Ba2 Cu2 La1 O9 Ta1 (P4/mmm) by r2SCAN → mass that the first step gives off as O2 1.8 %